* La2O6TiV (C2/m, No. 12): DFT-HSE06 calculated band-gap energy 1.83 eV